DFT results

PBE0-D3(BJ) gives gaseous SnF4(NH2Me) a shortest center-to-ligand Sn-F distance of 1.896 angstrom, an upper end of the range of central Sn to ligand F distances of 1.913 angstrom, an interatomic distance between the central tin atom and the nitrogen atom of the ligand of 2.246 angstrom, a q(Sn) of the central atom, IAO of 2.12 e and a q(Sn) of the central atom from Bader analysis of 2.70 e.